orthorhombic zinc diphosphide (ZnP₂) (Pna2₁), (1 0 0) slab, d_slab = 4.6 Å | r²SCAN | electron affinity (EA) 3.4 eV
monoclinic ScIrO₄ (P2₁/c), (0 1 0) slab, d_slab = 7.6 Å | HSE06 (remark: doubtful) | electron affinity (EA) 6.2 eV
trigonal Y₂CN₂O₂ (P3̄m1), (112̄0) slab, d_slab = 5.5 Å | GGA-PBEsol | electron affinity (EA) 1.7 eV
SnPtS₂Se₂, neutral S antisite on the Se site (next to 1 Pt and 2 Sn) in a sheet, 36 atoms per supercell | HSE06 (remark: doubtful) | electron affinity (EA) 4.3 eV